## Al4NiTi [P-1, triclinic]
HSE results
remark: doubtful: it includes the strain energy of another functional's geometry
ΔE relative to the F222 configuration: -109.7 meV per atom